tetragonal (P42/nmc) ZrO2:Sc,H with Sc at a cation-site fraction of 3.12% and H at an anion-site fraction of 1.56%, relaxed lattice parameters and positions (zero stress), one Zr31ScO63H SQS, no configurational averaging by r2SCAN+rVV10 (remark: not checked against measurements) → computed band gap Eg (counting any defect levels) 4.39 eV
near-interfacial V_O in Si0.5Ge0.5(001)/SiO2/HfO2 (Si0.5Ge0.5 pseudomorphic to Si), 0.3 Å into the Si0.5Ge0.5 from interface 1, the upper (001) face of Si0.5Ge0.5 against SiO2, total charge +1, reaction: Si-H-Si → Si-Si + H on a nearby anion by r²SCAN (remark: one path at one site in one model; the products have a lower arrangement; not checked against measurements) → reverse barrier 1.32 eV, ΔE_rxn 0.89 eV
wurtzite AlN, Y-C pair (YAl–CN), charge +3, C1 symmetry, atom: the defect's C, with 1 N, 2 Al and 1 Y as neighbours by r²SCAN (remark: the structure may be metastable in r2SCAN) → largest eigenvalue of the on-site force-constant matrix (all other atoms held fixed) 34.1 eV/Å², middle eigenvalue of the on-site force-constant matrix with all other atoms held fixed 22.3 eV/Å², minimum principal value of the onsite force-constant tensor Φii (all other atoms clamped) 9.20 eV/Å²
4H-SiC (P63mc), Be-Al pair (BeSi–AlSi), 4H polytype, charge 0, spin 1/2, on the hexagonal site of Si and the quasi-cubic site of Si, about Cs symmetry, nucleus: C with 1 Be at 1.74 Å, 2 Si at 1.85 Å and 1 Al at 2.08 Å, 3.05 Å from the atom with the most spin by PBEsol on HSE06 geometries (remark: the ground state is unsure; a mean over unlike nuclei or directions; may be spin-contaminated; rough, as it's sensitive to the k-mesh) → carbon-13 contact hyperfine coupling 4.27 MHz, b(¹³C) (where A∥ = a + 2b) -3.63 MHz
amorphous In-Ga-Zn oxide (In:Ga:Zn = 2:3:1), O atom (bonded to 2 In, 1 Ga and 1 Zn; to 1 In, 1 Ga and 1 Zn without the defect; 3.42 Å from the defect) at an O vacancy with one H 3.9 Å away (charge -1; as H on metal; the missing O was bonded to 1 In, 2 Ga and 1 Zn; the metals nearest to the vacant site are Zn at 1.5 Å, Ga at 1.8 Å, Ga at 2.1 Å, Zn at 2.6 Å and In at 3.6 Å) by LAK on r2SCAN geometries (remark: such values missed their lab check; a learned potential made the glass; metals trap two of the electrons, and in HSE06 such forms are almost never as stable as charge +1) → C_Q (e²qQ/h) of ¹⁷O 3.15 MHz
MgO (Fm-3m), Nb on Mg's site, net spin 0 μB at charge +3 and 1 μB at charge +2 by HSE (remark: the carrier changes its orbital on the way; from an extrapolated curve; such barriers missed their lab check, and real ones can be far lower) → Eb,n (classical, CC diagram, q = +3 before capture) 1.43 eV
inward diffusion of O at the TiN(100) surface, 5.6 O/nm² (4/cell), weakest-bound adatom, surface → subsurface (≤ 2.15 Å deep), most stable site of each, rest on the surface by RPBE + harmonic transition-state theory on rescaled rev-vdW-DF2 geometries and vibrations (remark: not checked against measurements; metastable, as a structure with a displaced host atom lies lower; a lower route may have been missed) → log₁₀ rate constant (s⁻¹) at 200 °C -16.5, log₁₀ rate constant (s⁻¹) at 300 °C -11.5, log₁₀ rate constant (s⁻¹) at 400 °C -8.0
oxygen vacancy near the a-La2O3/a-HfO2 interface, a-HfO2 side, 0.4 Å from interface 2, local coordination 3 Hf + 1 La by HSE (remark: one site in one model; this method missed its lab check) → isotropic part of the 177Hf hyperfine tensor at the atom with the largest spin, charge state -1 20.2 MHz
gaseous PtH(CH3)3(CO)2 by ωB97X-D3(BJ) → molecular dipole moment 1.36 D
Si3N4 (P31c), α-Si3N4-type, shear system (0001)[-12-10], remaining stresses relaxed to zero by r²SCAN (remark: the indices depend on the axes' setting, which may be turned 180° about c from the usual one) → energy increase ΔE relative to the unsheared crystal at 1.4% shear strain 0.9 meV atom⁻¹, energy increase ΔE relative to the unsheared crystal at 3.5% shear strain 5.4 meV atom⁻¹, energy increase ΔE relative to the unsheared crystal at 7% shear strain 21.6 meV atom⁻¹, energy increase ΔE relative to the unsheared crystal at 10.5% shear strain 48.5 meV atom⁻¹, energy increase ΔE relative to the unsheared crystal at 14% shear strain 85.8 meV atom⁻¹, energy increase ΔE relative to the unsheared crystal at 17.5% shear strain 133.3 meV atom⁻¹
gas-phase protolysis Ti(NH2)2CpCl + NH3 → Ti(NH2)3Cp + HCl by PBE0-D3(BJ)//ωB97X-D3(BJ) (remark: the same calculation in ωB97M-V missed its lab check on transition metals' reaction enthalpies) → enthalpy of reaction at 298 K 102.2 kJ/mol
a single Bi adatom on Mg(0001) by GGA-PBEsol (remark: the same calculation in r2SCAN+rVV10 missed its lab check on barriers) → adatom migration barrier for hopping in the most favourable direction 0.097 eV
hydroxyl-terminated α-Al2O3(0001), 15.3 bridging OH per nm², reaction Fe(CO)5 → Fe(CO)4* + CO (neutral ligand's displacement), 1.37 nm² slab cell by ωB97M-V//r2SCAN+rVV10 (remark: not checked against measurements) → energy barrier measured from the adsorbed state 1.72 eV, ΔE‡ measured from the infinitely separated reactants 1.08 eV, reverse activation energy from the adsorbed products 0.83 eV, overall barrier height, largest energy difference between any state and a later, higher one, counting desorption 1.72 eV
Pt(111)-(2×2)-O (θ = 1/4, fcc sites), C atom (in C9H15Pt; bonded to 3 H and Pt; 5.1 Å above the adsorbate-free surface's top heavy atom) of the adsorbed product of the step Pt(MeCp)Me3 → C9H15Pt* + H* (Pt(MeCp)Me3 dissociates at a C-H bond of the ring's methyl), surface concentration Γ = 0.94 nm⁻² by r2SCAN ΔSCF on r2SCAN+rVV10 geometries (remark: not checked against measurements; the program warned about the relaxation's electronic state; the product may have lower forms; a charge-transfer final state, so the main line may lie higher) → C 1s binding energy plus the adsorbate-free surface's work function, minus the 1s binding energy of C bonded to 3 H and Pt in gas-phase Pt(MeCp)Me3 0.43 eV, final-state (screening) part of the C 1s shift (relative to C bonded to 3 H and Pt in gaseous Pt(MeCp)Me3, after adding the adsorbate-free surface's work function) -2.07 eV
SiO2 on Si0.75Ge0.25(001) coherently strained to Si, Si dangling bond (backed by two Si and one Ge, a centre of the Pb family) near the interface, 0.9 Å into the Si0.75Ge0.25 from interface 1, total charge +1, reaction: Si-H → H in one of that atom's back bonds by HISS + transition-state theory with a kT/h prefactor (remark: one path at one site in one model; a carrier stays in the bands, so the reacting atoms have another charge; the same calculation in HSE06 missed its lab check) → common logarithm of the forward rate coefficient in s⁻¹, with zero-point correction, at 125 °C -10.2, common logarithm of the forward rate coefficient in s⁻¹, with zero-point correction, at 400 °C -0.6
a free-standing (-201) film of 6 cation layers cut from β (C2/m) Ga2O3, indexed on a 12.2 × 3.0 × 5.8 Å cell, 2×1 cell, with 1 × (O replaced by 2 Cl) on each face per 45 Å² cell by r2SCAN+rVV10 (remark: not checked against measurements; the k-mesh can miss a band edge) → electron affinity E_vac − EC (bulk EC, avg. of both faces) 6.00 eV
gas-phase ligand exchange Pt(acac)2 + AlI3 → Pt(acac)I + Al(acac)I2, acac: acetylacetonate by ωB97M-V//ωB97X-D3(BJ) → Eckart tunnelling correction κ for the highest-energy TS at 100 °C 1, Eckart tunnelling correction κ for the highest-energy TS at 200 °C 1, Eckart tunnelling correction κ for the highest-energy TS at 300 °C 1, Eckart tunnelling correction κ for the highest-energy TS at 400 °C 1
zinc-blende GaP (F-43m), Ta on Ga's site, net spin 0 μB at charge +2 and 1 μB at charge +1 by HSE (remark: such energies were too low in their lab check) → vertical emission energy for radiative capture of an electron by the defect in charge state +2 1.81 eV, vertical photoionization energy for electron emission from charge state +1 2.08 eV, vertical emission energy for radiative capture of a hole by the defect in charge state +1 0.18 eV, vertical hole photoionization energy of the defect in charge state +2 0.45 eV
m-ZrO2, Tc substituting for Zr (TcZr), total spin moment of 2 μB in the -1 charge state and 1 μB in the -2 charge state by HSE (remark: the spin is unsure; such barriers missed their lab check, and real ones can be far lower) → Eb,n (classical, CC diagram, q = -1 before capture) 0.02 eV, electron capture barrier from Marcus theory (initial charge state -1) 0.02 eV
the aqueous cleavage of the Ge-Ge bond of Ge(GeH3)(OH)2-GeH3 (a cluster model of germanium) by water, 2 further explicit waters, in pure water, direct path with no adduct by ωB97M-V/SMD//B3LYP-D4 (remark: this method missed its lab check) → electronic energy of the reactant complex relative to the isolated reactants -39.9 kJ/mol, electronic energy of the first transition state relative to the separated reactants (Ge-O forms, Ge-Ge breaks and H transfer) 95.2 kJ/mol, electronic energy change from the separated reactants to the intermediate in which the bond is broken and the central atom bears a new group 83.9 kJ/mol, ΔE_elec of the H-transfer transition state TS2 vs. separated reactants 85.5 kJ/mol, electronic energy of the exit-channel complex relative to the separated-reactant asymptote -40.2 kJ/mol
S-decorated O vacancy close to the interface of HfO2 on Si(001), d = 0.3 Å from interface 1 (upper Si(001)/a-HfO2 interface) into amorphous HfO2 by r²SCAN (remark: one site in one model; includes a wider rearrangement of the stack; the same calculation in HSE06 missed its lab check) → ε(+2/0) − E_VBM, Si 0.31 eV
neutral complex [Ta(C6H12NO3)(OH)2] in water, octahedral, singlet, ligand bound by 3 alcohol O and 1 amine N; ligand, in any protonation state: triethanolamine by ωB97M-V/SMD//B3LYP-D4 with 12 explicit outer waters → Σq_IAO(outer H2O) -0.19 e
diamond-cubic Ge (Fd-3m), P on Ge's site next to Sb on Ge's site, net spin 0 μB at charge +2 and 1 μB at charge +1 by DD-r2SCAN (remark: one charge is never the lowest (negative U); the pair isn't bound at some charges; from an extrapolated curve; such values missed their lab check) → relaxation energy in charge state +1, from the equilibrium geometry of charge state +2 0.20 eV, mean number of phonons emitted (Huang–Rhys factor) on relaxing in charge state +1 from the charge +2 geometry 14
RhAl (Pm-3m), Pd diffusion via vacancies, Rh-site substitutional–vacancy pair, vacancy also on the Rh site by r²SCAN → QTAIM (Bader) net atomic charge of Pd at the saddle point -1.79 e, transition-state palladium magnetic moment 0 μB, relaxation volume ΔV_rel at the transition state 4.3 Å3, shortest Pd-Al interatomic distance at the saddle point 2.58 angstrom, shortest Pd-Rh interatomic distance at the saddle point 2.95 angstrom